Simulation summary

sapphire (Al2O3), defect pair of substitutional La on the Al site and substitutional Ge on the Al site, charge 0, spin 1/2, about C1 symmetry, nucleus: Al with 6 O at 1.80 to 2.01 Å, 3.03 Å from the atom with the most spin
functional: r²SCAN on HSE06 geometries
remark: this charge is never the stable one; the isotropic part lacks core polarization
²⁷Al isotropic hyperfine coupling constant: -3.97 MHz
²⁷Al dipolar hyperfine coupling b (A_∥ = a_iso + 2b): 0.47 MHz